Task: estimate the r2SCAN meta-GGA result for a (110)-oriented PdAuAgCu surface (P4mm, tetragonal) (film 6.1 angstroms in thickness) (remark: doubtful).
Answer: vacuum work function 4.82 eV

Q: What does vdW-DF2 give for a (100)-oriented BaCu2P2 surface (I4/mmm, tetragonal) (film 7.9 angstroms in thickness)?
A: The vacuum work function is 3.96 eV.